We ran r2SCAN on HSE06 geometries on Sn on Hf's site next to Ti on Hf's site in monoclinic HfO2 (P21/c) (charge +1, spin 1/2, about C1 symmetry, nucleus: Ti with 7 O at 1.89 to 2.24 Å, part of the defect, 2.06 Å from the atom with the most spin) (remark: transition-metal guests' couplings missed their lab check; much of the isotropic part may be the PAW potential's error; the orbital term is left out, and may be large; in a test radical the isotropic part was over 25% off the all-electron value) and found that its isotropic ⁴⁷Ti hyperfine coupling a is 5.18 MHz.
When the band of the bend of OH bonded to Ga and In (the 4th highest in wavenumber of 4 such; one mode per cell) at the reacting site before the step O-H* + O-AlCl2* → (O)2AlCl* + HCl (earlier: AlCl3 monomer binds at O-H and loses Cl as HCl) on a-InGaZnO4 (6.9 OH/nm²) (lateral cell size 1.2 nm²) is calculated with PBEsol (remark: such values missed their lab check in r2SCAN+rVV10; one small patch, and a learned potential made the glass; other bonds also changed, which the equation doesn't show), the harmonic wavenumber is 570 cm-1.
We ran r2SCAN on r2SCAN+rVV10 geometries on S-doped 2H-WSe2 (P63/mmc, 6.25% of Se sites substituted, 2.0×10²¹ cm⁻³) (non-SOC calculation, bulk layered phase, ordered array of charge-neutral dopants, undoped lattice constants from r2SCAN+rVV10) (remark: not checked against measurements) and found that its energy of the conduction valley at 0.25 of the way from K to H relative to the band edge (undoped host) is 0.255 eV, its change on doping in the energy of the conduction valley at 0.25 of the way from K to H relative to the band edge is -0.037 eV, its depth of the valence valley at K below the valence band edge (undoped host) is 0.225 eV and its change on doping in the depth of the valence valley at K below the valence band edge is 0.039 eV.
We ran harmonic transition-state theory on r2SCAN+rVV10//rev-vdW-DF2 on the reaction NH3* → NH2* + H* on Ir(111) precovered with 1.9 (Cp) per nm² (1.61 nm² cell) (remark: the same calculation in rev-vdW-DF2 missed its lab check on clean surfaces' barriers; the layer has a lower arrangement that the search missed) and found that its log10 of the forward rate constant in s⁻¹ (200 °C) is 1.5, its log10 of the forward rate constant in s⁻¹ (300 °C) is 3.4 and its log10 of the forward rate constant in s⁻¹ (400 °C) is 4.8.
When the gas-phase oxidative addition RuCl4 + HI → RuHCl4I is calculated with ωB97X-D3(BJ), the I-H distance (reacting bond in the second reactant) is 1.61 Å, the I-H Mayer bond order (reacting bond in the second reactant) is 0.99 and the Hirshfeld charge on the I in the second reactant is -0.06 e.
We ran PBEsol ΔSCF on r2SCAN+rVV10 geometries on a C atom (bonded to 3 H and N; C-N 1.49 Å) of intact adsorbed Hf(NEtMe)4 on amorphous SiO2 with a surface fluorine density of 4.1 nm⁻² (θ = 0.69 nm⁻²) (remark: not checked against measurements; one small patch, and a learned potential made the glass; the surface is metastable, as it has a lower form) and found that its core-level C 1s binding-energy shift (relative to C bonded to 3 H and N in gaseous Hf(NEtMe)4, a mean over 4 such atoms) is 0.68 eV.
We ran r2SCAN on a Si dangling bond (backed by two Si and one Ge) with added NH2 near the interface of HfO2/SiO2 on Si0.75Ge0.25(001) strained to Si (0.5 Å into Si0.75Ge0.25 from interface 1 (top (001) face of Si0.75Ge0.25, in contact with SiO2)) (remark: one site in one model; the site was built around H, so may be tight; a lower structure may be missing; its depth differs with its charge; not checked against measurements) and found that its binding energy (positive if bound) relative to a free NH2 radical (charge 0 before and after) is 3.88 eV, its binding energy (positive if bound) relative to a free NH2 radical (Fermi level at the VBM of Si0.75Ge0.25) is 3.88 eV, its binding energy (positive if bound) relative to a free NH2 radical (Fermi level at mid-gap of Si0.75Ge0.25) is 3.88 eV and its binding energy (positive if bound) relative to a free NH2 radical (Fermi level at the CBM of Si0.75Ge0.25) is 3.65 eV.
We ran HSE06 on r2SCAN geometries on a Ga atom (neighbours O at 1.78, 1.85, 1.89 and 1.89 Å; nearest metal In at 3.09 Å; 2.41 Å from the defect) at an O vacancy (charge +1; the missing O was bonded to 1 In and 2 Ga; nearest metals In at 1.4 Å, Ga at 2.0 Å, Ga at 2.4 Å, In at 3.3 Å and Zn at 3.5 Å) in amorphous 2:3:1 indium-gallium-zinc oxide (remark: a learned potential made the glass; this form is never the stable one in HSE06) and found that its net s spin on the atom (in its PAW sphere) is -0.001 electrons, its net p spin on the atom (in its PAW sphere) is -0.002 electrons and its net d spin on the atom (in its PAW sphere) is 0.000 electrons.
We ran LDA on wurtzite GaN with Fe on 4.17% of the cation sites (stress-free, one quasi-random Ga46Fe2N48 cell, lowest unconstrained path found for polarization reversal in 48 formula units) (remark: not checked against measurements) and found that its switching barrier is 123.4 meV per formula unit.
When the gas-phase conversion of SiF3CH3 to SiF4 via protonolysis by HF with release of CH4 is calculated with r2SCAN-D4//ωB97X-D3(BJ) (remark: the same calculation in ωB97M-V missed its lab check on activation energies), the activation enthalpy at 298 K (from separated reactants, singlet path) is 122.9 kJ/mol.
We ran r2SCAN+rVV10 on V_O near the SiO2/4H-SiC interface, polar (0001) and (000-1) faces (2.6 Å into the amorphous SiO2 from interface 2, the C face, (000-1), of 4H-SiC against SiO2, total charge 0, reaction: Si-Si + H2O → Si-OH + H-Si) (remark: one path at one site in one model; not checked against measurements) and found that its energy of the final state relative to the neutral site alone and H2O in the gas is -2.24 eV.
We ran DD-PBE0 on HSE06 geometries on a Ga_P center in zinc-blende InP (F-43m) (charge +3, spin 1/2, about Cs symmetry, nucleus: In with 3 P at 2.51 to 2.56 Å and 1 Ga at 2.78 Å, 2.78 Å from the atom with the most spin, mean of 2 alike) (remark: this charge is never the stable one; the isotropic part lacks core polarization) and found that its isotropic ¹¹⁵In hyperfine coupling a is 273 MHz and its axial ¹¹⁵In hyperfine coupling b (A∥ = a + 2b) is 63.0 MHz.
We ran one-shot HSE06 on r2SCAN+rVV10 orbitals and geometries on a free-standing Hf0.5Zr0.5O2 slab (parent phase: tetragonal P42/nmc, orientation: (101), cation layers: 6) (Miller indices for a 3.6 × 3.6 × 5.2 Å cell, alternating Hf and Zr planes, unpassivated, 2 Dy_Hf + 1 V_O per 45 Å² cell, dopants in the surface cation layer) (remark: not checked against measurements; the doped film is only metastable) and found that its solution energy (taking up bixbyite Dy2O3 and giving off monoclinic HfO2) is -0.853 eV per Dy.
When a Hf atom (bonded to 4 N, and to 2 O of the surface) of intact adsorbed Hf(NMe2)4 on adsorbate-free β-Ga2O3(010) (θ = 0.73 nm⁻²) is calculated with r2SCAN ΔSCF on r2SCAN+rVV10 geometries (remark: its lab check passed, but had no case like this; the surface is metastable, as it has a lower form; partly dissociated, with a bond stretched by over 18%; its calibration, in a metal, may not carry over; a bond of the surface opens; less sure for a transition metal in a compound), the core-level Hf 4f7/2 binding energy (from the vacuum level of the adsorbate-free surface, calibrated to one measured line) is 22.31 eV.
When Si–O bond cleavage in the low-k organosilicate cluster model Si(OSiH3)(CH3)2–OSiH3 by two HF molecules in aqueous solution (3 additional explicit water molecules, 1 M preassociated etchant, direct pathway without adduct formation) is calculated with ωB97M-V/SMD//B3LYP-D4 (remark: this method missed its lab check), the gas-phase electronic part of the Gibbs energy barrier at 25 °C is 58.9 kJ/mol, the continuum solvation part of the Gibbs energy barrier at 25 °C is -42.5 kJ/mol, the zero-point part of the Gibbs energy barrier at 25 °C is 1.1 kJ/mol, the thermal enthalpy part of the Gibbs energy barrier at 25 °C is -2.0 kJ/mol and the entropic (-TΔS) part of the Gibbs energy barrier at 25 °C is 61.8 kJ/mol.
We ran RPBE//rev-vdW-DF2 on the reaction chd* → cyclo[CH2CHCHCHCHCH]* + H* on Ru(0001) precovered with 2.9 PF3 per nm² (1.02 nm² cell, chd: 1,3-cyclohexadiene) and found that its activation barrier from the adsorbed reactant is 0.16 eV and its energy of the transition state less that on the clean surface, both relative to the gas is 0.58 eV.
When an O atom (bonded to 4 Zn; 3.21 Å from the defect) at an O vacancy (charge 0; the missing O was bonded to 4 Zn; nearest metals Zn at 1.6 Å, Zn at 1.7 Å, Zn at 1.8 Å, Zn at 2.4 Å and Zn at 3.4 Å) in amorphous InZnO_x (In/Zn = 1/2) is calculated with r2SCAN (remark: not checked against measurements; a learned potential made the glass; with the core hole its sign may differ), the initial-state O 1s binding-energy shift (relative to its element's mean in the defect-free film) is 0.58 eV and the initial-state O 1s binding-energy shift (relative to the same atom without the defect) is 0.00 eV.
We ran HSE06 on a Si vacancy near the interface of SiO2 on relaxed Si0.75Ge0.25(001) (7.9 Å into the Si0.75Ge0.25 from interface 1, at a site bonded to 1 Ge + 3 Si) (remark: one site in one model; one charge is only metastable; this method missed its lab check) and found that its vertical level above valence band of Si0.75Ge0.25 (charge +2 to +1) is -0.15 eV, its relaxation energy after the vertical transition (charge +2 to +1) is 0.15 eV, its vertical level above valence band of Si0.75Ge0.25 (charge +1 to +2) is -0.48 eV, its relaxation energy after the vertical transition (charge +1 to +2) is 0.18 eV and its mass-weighted displacement ΔQ between the charge states (+2/+1) is 3.7 amu^½ Å.
When an In atom (neighbours O at 2.05, 2.14, 2.20 and 2.42 Å; H at 1.74 Å; nearest metal Ga at 3.24 Å; 1.74 Å from the defect) at an O vacancy with one H 2.1 Å away (charge -1; as H on metal; the missing O was bonded to 2 In and 1 Ga; the metals nearest to the vacant site are Ga at 1.6 Å, In at 2.0 Å, In at 2.2 Å, In at 3.7 Å and Ga at 3.7 Å) in amorphous InGaO_x (In/Ga = 1/1) is calculated with LAK on r2SCAN geometries (remark: such values missed their lab check, which had only other elements; a learned potential made the glass; it may ionize in a larger cell; metals trap two of the electrons, and in HSE06 such forms are almost never as stable as charge +1), the quadrupole coupling C_Q of ¹¹⁵In is -428 MHz and the field-gradient asymmetry η is 0.28.
We ran RPBE on r2SCAN geometries on phosphorus in place of an tantalum atom in amorphous Ta75Si25 (averaged over sites) (remark: not checked against measurements; a learned potential made the glass) and found that its substitution energy (against bulk P and bulk Ta) is -0.11 eV.
We ran r2SCAN+rVV10 on a gain peak (mostly the Si-H stretch of SiH2 bonded to Cl and Ge) in the infrared difference spectrum (after less before, reacting groups only, field normal to the surface, 20 cm-1 line width) of the step SiH2Cl2(g) → SiH2Cl* + Cl* (at two bonded surface atoms (bare Si and bare Ge)) on otherwise H-covered Si(110) (1.3 nm² cell) (remark: not checked against measurements; the product may have lower forms) and found that its infrared intensity gained (per cell, as that of one line of the same height) is 10 km/mol.
We ran RPBE on intermetallic CoFe (Pm-3m) (under uniaxial tension along [110], all other stress components relaxed) (remark: past the first instability in PBEsol) and found that its true tensile stress (at 30% tensile strain) is 32.3 GPa, its true tensile stress (at 32.5% tensile strain) is 32.0 GPa and its true tensile stress (at 35% tensile strain) is 31.6 GPa.
When an S atom (bonded to 3 Mo at 2.38 to 2.39 Å; 3.1 Å from the defect's centre; 1.6 Å into the monolayer MoS2 from the interface) at S on O's site (charge 0; 1.0 Å into the amorphous Al2O3 from the interface) in a stack of amorphous Al2O3 on monolayer MoS2 is calculated with r2SCAN ΔSCF on HSE06+D3(BJ) geometries (remark: atoms' shifts narrowly missed their lab check; one small model of the interface), the core-level S 2p binding-energy shift (relative to the same atom without the defect) is -0.09 eV.
When intact adsorbed hexafluoroacetylacetone (enol) on clean In0.5Ga0.5As(110) (θ = 0.69 nm⁻²) is calculated with r2SCAN on r2SCAN+rVV10 geometries (remark: the alloy is an ordered stand-in), the shift of the vacuum level by the adsorbate (relative to the adsorbate-free surface) is 0.36 eV.